With DFT (LDA), we obtain for ordered Ga0.5Al0.5P (P-4m2) (remark: doubtful: it includes the strain energy of another functional's geometry) an energy relative to the R3m order of 0.644 meV/atom.
Calculations on B2NP (Cm) with DFT-PBE yield an energy relative to the R3m order of -14.43 meV/atom.
With AM05, we obtain for ordered Cd0.5Hg0.5S (Ima2) an energy relative to the R3m order of 0.836 meV/atom.
Calculations on Cs2ZnSeSO6 (R-3m) (ordered R-3m structure with 0% unlike-atom pairs) with DFT-PBEsol yield an energy relative to the R3m order of 3.560 meV/atom.